First-principles data

compound; symmetry; functional; current spin polarization [%]
K2Cr3As3; Amm2; r²SCAN; -35
orthorhombic ZrAlBa₂S₅; Cmc2₁, #36; r²SCAN+rVV10; 9
orthorhombic PaGdTe₄; Imm2, #44; r²SCAN+rVV10; -48
K3CrNp3S8; R-3m; r²SCAN+rVV10; 100
orthorhombic PaCoTlSe₃; Cmcm, #63; r²SCAN+rVV10; -100
tetragonal Mn₂La₂BaO₇; I4/mmm, #139; r²SCAN+U; 100
rhombohedral KNiC₂O₆; R-3, #148; r²SCAN+U; 100
monoclinic U₃Na₂Po₆; C2/m, #12; r²SCAN+rVV10; 100